With PBEsol, we obtain for TaGe (F-43m, No. 216) a near-Fermi-level density of states (DOS, window half-width ≈ 0.2 eV) of 0.819 states/eV per atom and an average Fermi velocity of 3.809 10⁵ m/s.
With rev-vdW-DF2, we obtain for Ta4GeAlC2 (P-6m2, No. 187) a near-Fermi-level density of states (DOS, window half-width ≈ 0.2 eV) of 0.397 states/eV per atom.